r2SCAN+rVV10 predicts that SiH2(NEt2)2 adsorbed on Si(100)-(2×1), with one H on each dimer atom (not dissociated, surface concentration 0.42E14 cm-2) has a deformation energy of the surface of 0.02 eV, an adsorbate preparation energy of 0.02 eV, an interaction term of the adsorption energy, with adsorbate and surface in their deformed geometries of -0.61 eV and a dispersion component of the adsorption energy from the nonlocal correlation functional of -0.49 eV.

r2SCAN+rVV10 predicts that B(OiPr)3 adsorbed on hydroxylated α-Al2O3(0001), with 15.3 bridging OH per nm² (not dissociated, surface concentration 0.73E14 cm-2) has a deformation energy of the surface of 0.04 eV, an adsorbate preparation energy of 0.16 eV, an interaction term of the adsorption energy, with adsorbate and surface in their deformed geometries of -1.15 eV and a dispersion component of the adsorption energy from the nonlocal correlation functional of -0.67 eV.